Q: What does r2SCAN give for iridium-193 Mössbauer spectra of La2Ir3Ge5 (space group Ibam)?
A: The mean IS (vs. metallic Ir) is -0.08 mm/s.

Q: What does r2SCAN give for iridium-193 Mössbauer spectra of Fe6RhIr3 (space group P21/m)?
A: The mean IS (vs. metallic Ir) is 0.07 mm/s.

Task: estimate the r2SCAN result for iridium-193 Mössbauer spectra of TiTa3Ir4 (space group P4/mmm).
Answer: mean IS (vs. metallic Ir) 1.01 mm/s

Task: estimate the r2SCAN result for iridium-193 Mössbauer spectra of Ir2GeSb (space group Pmc21).
Answer: mean IS (vs. metallic Ir) -1.03 mm/s

Q: What does r2SCAN give for the 193Ir Mössbauer spectrum of Ir3Zn2Si (space group Cmmm)?
A: The mean IS (vs. metallic Ir) is -1.03 mm/s.

Q: What does r2SCAN give for iridium-193 Mössbauer spectra of Y2MgIr4Sn3 (space group P-4m2)?
A: The mean IS (vs. metallic Ir) is -0.07 mm/s.

Q: What does r2SCAN give for iridium-193 Mössbauer spectra of Ba2CuIr3O12 (space group P-1)?
A: The mean IS (vs. metallic Ir) is 0.58 mm/s.

Task: estimate the r2SCAN result for the 193Ir Mössbauer spectrum of TaIr3In2 (space group P4/mmm).
Answer: mean IS (vs. metallic Ir) -0.31 mm/s

Task: estimate the r2SCAN result for iridium-193 Mössbauer spectra of Mo2Ir5Pd (space group Amm2).
Answer: mean IS (vs. metallic Ir) 0.53 mm/s

Q: What does r2SCAN give for iridium-193 Mössbauer spectra of Ca2MnIr3Ga4 (space group P-4m2)?
A: The mean IS (vs. metallic Ir) is 0.91 mm/s.

Task: estimate the r2SCAN result for the 193Ir Mössbauer spectrum of CaIr5P2 (space group Immm).
Answer: mean IS (vs. metallic Ir) -0.41 mm/s

Task: estimate the r2SCAN result for iridium-193 Mössbauer spectra of La2Ir3ZnAs4 (space group P-4m2).
Answer: mean IS (vs. metallic Ir) -0.28 mm/s

Task: estimate the r2SCAN result for iridium-193 Mössbauer spectra of ZrVIr (space group Amm2).
Answer: mean IS (vs. metallic Ir) 1.68 mm/s

Q: What does r2SCAN give for iridium-193 Mössbauer spectra of MoCoIr2 (space group Ama2)?
A: The mean IS (vs. metallic Ir) is 0.94 mm/s.

Q: What does r2SCAN give for the 193Ir Mössbauer spectrum of CeIr2P2 (space group P4/nmm)?
A: The mean IS (vs. metallic Ir) is -0.12 mm/s.

Task: estimate the r2SCAN result for the 193Ir Mössbauer spectrum of ZrIrGa (space group P-62m).
Answer: mean IS (vs. metallic Ir) 1.22 mm/s

Task: estimate the r2SCAN result for the 193Ir Mössbauer spectrum of Sr2Ir3PtSn4 (space group P-4m2).
Answer: mean IS (vs. metallic Ir) 0.04 mm/s

Task: estimate the r2SCAN result for iridium-193 Mössbauer spectra of Sr2Ir2O7 (space group Imma).
Answer: mean IS (vs. metallic Ir) -0.19 mm/s

Task: estimate the r2SCAN result for iridium-193 Mössbauer spectra of MnIr3 (space group Pmmn).
Answer: mean IS (vs. metallic Ir) 0.34 mm/s

Task: estimate the r²SCAN+rVV10 result for iridium-193 Mössbauer spectra of Sr3CaIr (space group C2/c).
Answer: mean IS (vs. metallic Ir) 2.80 mm/s

Q: What does r2SCAN give for iridium-193 Mössbauer spectra of Sr3Ir4Si4 (space group Immm)?
A: The mean IS (vs. metallic Ir) is 0.69 mm/s.

Q: What does r2SCAN give for iridium-193 Mössbauer spectra of Y3MgIr3Zn2 (space group Amm2)?
A: The mean IS (vs. metallic Ir) is 1.89 mm/s.

Task: estimate the r2SCAN result for iridium-193 Mössbauer spectra of V2RuIr5 (space group Pbam).
Answer: mean IS (vs. metallic Ir) 0.85 mm/s

Q: What does r2SCAN give for the 193Ir Mössbauer spectrum of Ti2TaIr3 (space group Pmma)?
A: The mean IS (vs. metallic Ir) is 1.21 mm/s.